Computed values

We ran DFT (r2SCAN) on SrSnS₂ (P4/mmm) and found that its density is 4.298 g cm⁻³, its ⟨dNN⟩ is 2.966 Å, its lattice constant a is 4.197 Å, its unit-cell parameter c is 5.932 Å and its ⟨dNN⟩ (Sr site, 6-fold coordination) is 2.967 Å.
We ran r2SCAN+D3(BJ) on Bi4Te4SeS (P2/m) and found that its density is 7.468 g cm⁻³, its ⟨dNN⟩ is 3.031 Å, its lattice constant a is 7.410 Å, its lattice constant b is 4.277 Å, its unit-cell parameter c is 10.52 Å and its lattice angle β of the conventional cell is 103.6 degrees.
As measured, unstrained Cr3Si (A15, Pm-3n) has a density of 6.52 g/cm³ (pycnometric). When A15 Cr₃Si (-1.2% (001) biaxial strain) is calculated with DFT (r2SCAN), the density is 6.922 g cm⁻³, the ⟨dNN⟩ is 2.288 Å, the minimum first-shell coordination distance d_min of Si is 2.474 Å, the maximum distance from Si to its first-shell neighbors is 2.511 Å and the strain along the (001) plane normal is 0.634 %.
We ran DFT (r2SCAN) on La₃LuS₆ (P3m1) and found that its density is 5.064 g cm⁻³, its ⟨dNN⟩ is 2.812 Å, its lattice constant a is 4.562 Å, its unit-cell parameter c is 14.26 Å and its ⟨dNN⟩ (Lu site, 4-fold coordination) is 2.678 Å.